r2SCAN meta-GGA predicts that the (001) face of BaPtGe$_3$ (I4mm) (terminated by a half-occupied layer of Ba, with Ge beneath) has a work function of 2.22 eV.
r2SCAN meta-GGA gives the (100) surface of Ba2IrPtIn4 (Amm2) (ending in half a plane of In over BaPt) a work function of 3.34 eV.
r2SCAN meta-GGA gives the (100) surface of Mg2B25 (P-4n2) (ending in Mg2B over 2 B) a work function of 3.48 eV.
r2SCAN meta-GGA gives the (110) face of Tb$_2$Ni$_2$Sn (P4/mbm) (terminated by a half-occupied layer of Sn, with Tb beneath) a work function of 3.90 eV.